DFT results

## In₂Ga₂N₃Sb (space group R3m), at 16 GPa
GGA-PBEsol results
min. optical phonon freq. at Γ (imag. as negative): 12.98 cm-1

## Hf2CrN3 (space group Immm)
GGA-PBEsol results
min. optical phonon freq. at Γ (imag. as negative): 135.7 cm-1